## amorphous SiO2 surface bearing 4.1 OH groups per nm², (ethylcyclopentadienyl)(pyrrolyl)ruthenium adsorbed on a full inhibitor layer of bis(dimethylamino)dimethylsilane (bound by SiMe2(NMe2)2 + H* → SiC4H12N* + C2H7N; 2.1 per nm²), 1.45 nm² of surface per supercell
transition-state theory on ωB97M-V//r²SCAN+rVV10 results
remark: not checked against measurements; one patch of a glass that a learned potential made; the slab has a lower form; with estimated vibrations
Arrhenius activation energy for molecular desorption (250 °C): 0.71 eV
log10 of the molecular desorption rate constant in s⁻¹ at 150 °C: 9.5
log10 of the molecular desorption rate constant in s⁻¹ at 250 °C: 11.2
log10 of the molecular desorption rate constant in s⁻¹ at 350 °C: 12.2